DFT results

ordered Ga0.25Al0.75N (space group Cm) | r2SCAN | hole mass (harmonic mean over directions) 0.684 m_e